Calculated properties

Crystal; Space group; Theory; Bulk modulus K [GPa]
Mo2Se2TaTe4; R3m; r2SCAN+rVV10; 42